Calculated properties

* (2×2) phase of fcc-site O on Ir(111) at 1/4 ML coverage, C atom (bonded to 2 H and C, and to Ir of the surface; one of 2 alike) of intact adsorbed C2H4, adsorbate coverage of 0.98 per nm²: PBEsol ΔSCF on r2SCAN+rVV10 geometries (remark: not checked against measurements) core-level C 1s binding-energy shift (relative to C bonded to 2 H and C in gaseous C2H4, after adding the adsorbate-free surface's work function) -1.53 eV